Calculated properties

intermetallic IrSn₄(1 0 0) slab [P4/nbm], 6.3 Å thick film by HSE06 hybrid DFT => E_vac − E_F 4.24 eV
tantalum rhodium germanide TaRhGe [Pnma], (0 1 0) slab, 3.8 Å thick film by WC (remark: doubtful) => E_vac − E_F 4.40 eV
Ru4Ir5 [I4/mmm], (110) surface, 11.4 Å film by rMS-RPBEl => E_vac − E_F 5.15 eV
intermetallic V₂NiCu(1 1 0) slab [P4/mmm], 8.8 Å thick film by vdW-DF3-opt1 => E_vac − E_F 4.45 eV
Ti₅WGe₂Si₂(1 0 0) slab [Cmmm], 3.5 Å thick film by HSEsol => E_vac − E_F 3.98 eV
intermetallic Zr₂Co₂Au(1 0 0) slab [P4/mbm], 6.9 Å thick film by HSE03 => E_vac − E_F 3.54 eV
Ta4Mo5 [I4/mmm], (110) surface, 13.6 Å film by r²SCAN+SOC => E_vac − E_F 4.68 eV
intermetallic YPtAg(0 1 0) slab [Cmcm], 9.5 Å thick film by r2SCAN meta-GGA => E_vac − E_F 2.62 eV
scandium iridium oxide Sc₂IrO₆ [P4₂/mnm], (0 0 1) slab, 4.7 Å thick film by HSEsol+SOC => E_vac − E_F 4.05 eV
magnesium lanthanum iridium germanide MgLaIrGe₂ [I-4m2], (1 0 0) slab, 10.4 Å thick film by GGA-PBEsol => E_vac − E_F 3.70 eV
strontium nickel silicide SrNiSi₂ [R-3m], (10-10) slab, 5.6 Å thick film by r²SCAN+rVV10 => E_vac − E_F 3.45 eV
LaYAgZn [F-43m], (110) surface, 7.7 Å film by GGA-PBEsol => E_vac − E_F 3.18 eV
In₂Sb₂Se₃Te₃ [C2/m], freestanding sheet, 1L by r²SCAN+D3(BJ) (remark: doubtful) => E_vac − E_F 5.46 eV
magnesium platinum aluminum germanide Mg₃PtAl₃Ge₂ [P-62m], (10-10) slab, 17.5 Å thick film by HSE06 hybrid DFT (remark: doubtful) => E_vac − E_F 3.98 eV
intermetallic V₅Mo₂(1 0 0) slab [C2/m], 13.4 Å thick film by r²SCAN+SOC => E_vac − E_F 3.85 eV
RhPd3As8 [R-3], (0001) surface, 6.9 Å film by r2SCAN meta-GGA (remark: doubtful: the cells may differ in a second way, such as a distortion that only some of them made, so their differences needn't come from the stated change) => E_vac − E_F 4.89 eV